Simulation summary

We ran DFT-r2SCAN on tetragonal Cu4PdY5 [P4/mmm] and found that its energy width ΔE of the hyperbolic window is 0.00 eV and its average imaginary part of the interband relative permittivity (800–2500 nm) is 29.
When orthorhombic AlPt2MgSr2 [Ibam] is calculated with DFT-r2SCAN, the real relative permittivity (n² − k²) at 633 nm is -11 and the imaginary permittivity ε″ at 633 nm is 18.
We ran DFT-r2SCAN on orthorhombic Pt2IrLi [Cmmm] and found that its formation energy is -0.4 eV atom⁻¹.
We ran DFT-r2SCAN on La2ScCu2 [P4/mbm] and found that its average imaginary part of the interband relative permittivity (800–2500 nm) is 53.
We ran DFT-r2SCAN on Ba2SrMgIn2 [Pmc21] and found that its shortest Mg–In distance is 3.07 Å, its shortest Ba–In distance is 3.46 Å and its shortest Sr–In distance is 3.48 Å.
We ran DFT-r2SCAN on orthorhombic AlZnCu [Imm2] and found that its Cu 3d orbital occupancy per atom is 9.7, its Cu 3d-band center vs. E_F (occupied states) is -3.97 eV, its Zn 3d orbital occupancy per atom is 9.9, its Zn 3d-band center vs. E_F (occupied states) is -8.19 eV, its Al 3p orbital occupancy per atom is 2.9 and its Al 3p-band center vs. E_F (occupied states) is -4.48 eV.
When orthorhombic FeWB2 [Amm2] is calculated with DFT-r2SCAN, the elastic constant C44 is 180 GPa, the elastic constant C55 is 182 GPa and the elastic constant C66 is 232 GPa.
When orthorhombic perovskite potassium calcium trifluoride is calculated with DFT-r2SCAN, the average K Bader charge is 0.89 e, the average Ca Bader charge is 1.66 e and the average F Bader charge is -0.85 e.
We ran r2SCAN+U shifted to the HSE06 gap on monoclinic Fe4NiCuO8 [C2/m] and found that its computed onset energy in excess of the band gap E_g is 0.03 eV, its energy at which direct absorption first reaches 10 per micrometre is 2.72 eV, its direct absorption coefficient at 589 nm is 0.00 per μm and its η_max of an ideal 0.5 μm thick solar cell (direct transitions only) is 12.0 %.
We ran DFT-r2SCAN on monoclinic Ag5Y [C2/m] and found that its shortest Ag–Ag distance is 2.91 Å and its shortest Y–Ag distance is 3.01 Å.
When orthorhombic MnLa2O2Se2 [Cmc21] is calculated with DFT-r2SCAN, the formation energy is -2.7 eV atom⁻¹.
We ran DFT-r2SCAN on ScRh3O6 [Cmmm] and found that its avg. Bader vol. (Sc) is 8.7 Å^3, its avg. Bader vol. (Rh) is 13.0 Å^3 and its avg. Bader vol. (O) is 10.5 Å^3.
When trigonal Ni2LaBaP2 [P-3m1] is calculated with DFT-r2SCAN, the average imaginary part of the interband relative permittivity (800–2500 nm) is 18.
We ran DFT-r2SCAN on monoclinic TaSnYb2O6 [C2/m] and found that its N(E_F) with SOC is 1.08 per eV per atom.
We ran r2SCAN+rVV10 on NaLiScCl5 [C2/c] and found that its electron band mass is 3.20 mₑ.
We ran DFT-r2SCAN on tetragonal Ir2RhScB [P4/mmm] (remark: metallic, and in good metals electrons carry most of the heat) and found that its K/μ is 1.98, its longitudinal sound velocity is 5.58 km s⁻¹, its v_t is 3.07 km s⁻¹, its mean sound speed is 3.42 km s⁻¹, its Debye temperature is 423 K and its minimum lattice thermal conductivity is 1.1 W/(m·K).